When a H(i) center in Mg2BiI (I-42d, No. 122) is calculated with the study of a defect (r2SCAN, against HSE06's band edges), the defect formation energy E_f (EF at midgap, most favorable chemical potentials) is 1.17 eV and the formation energy of interstitial H⁺ with the Fermi level at the valence band maximum (H2 gas reference) is 0.42 eV.
When a Ca(Y) center in Y4Te3S4 (C2/m, No. 12) is calculated with the study of a defect (r2SCAN, against HSE06's band edges), the defect formation energy E_f (EF at midgap, most favorable chemical potentials) is 0.39 eV.
We ran the study of a defect (r2SCAN, against HSE06's band edges) on a P(S) center in Li2Mg3S4 (R-3m, No. 166) and found that its defect formation energy E_f (EF at midgap, most favorable chemical potentials) is 0.66 eV.
We ran the study of a defect (r2SCAN, against HSE06's band edges) on As on Se's site in PdSeO4 (C2/c) and found that its defect formation energy E_f (EF at midgap, most favorable chemical potentials) is 0.01 eV.
When interstitial H in YInSe2 (R-3m) is calculated with the study of a defect (r2SCAN, against HSE06's band edges), the defect formation energy E_f (EF at midgap, most favorable chemical potentials) is 1.20 eV and the formation energy of interstitial H⁺ with the Fermi level at the valence band maximum (H2 gas reference) is 2.06 eV.
We ran the study of a defect (r2SCAN+rVV10, against HSE06's band edges) on a P(S) center in yttrium sesquisulfide (Pnma, No. 62) and found that its defect formation energy E_f (EF at midgap, most favorable chemical potentials) is 0.82 eV.
When a V(Tl) center in Tl2Re3Se6 (C2/c, No. 15) is calculated with the study of a defect (r2SCAN, against HSE06's band edges), the defect formation energy E_f (EF at midgap, most favorable chemical potentials) is -0.39 eV.
We ran the study of a defect (r2SCAN, against HSE06's band edges, with one trapped carrier's self-interaction removed) on interstitial H in spinel CdAl2S4 (Fd-3m) and found that its defect formation energy E_f (EF at midgap, most favorable chemical potentials) is 1.76 eV.
We ran the study of a defect (r2SCAN, against HSE06's band edges) on interstitial H in γ-CuI (F-43m) and found that its defect formation energy E_f (EF at midgap, most favorable chemical potentials) is 1.45 eV.
We ran the study of a defect (r2SCAN+rVV10, against HSE06's band edges) on interstitial H in orthorhombic BiSbSe3 (Pnma) and found that its defect formation energy E_f (EF at midgap, most favorable chemical potentials) is 0.94 eV.
When an In(Sn) center in ThSnTe3 (Pnma, No. 62) is calculated with the study of a defect (r2SCAN+rVV10, against HSE06's band edges), the defect formation energy E_f (EF at midgap, most favorable chemical potentials) is 0.38 eV, the hν_max of the emission band is 0.83 eV and the classical capture barrier is 0.71 eV.
We ran the study of a defect (r2SCAN, against HSE06's band edges) on a Na(Cu) center in lanthanum copper oxysulfide (P4/nmm, No. 129) and found that its defect formation energy E_f (EF at midgap, most favorable chemical potentials) is 0.76 eV.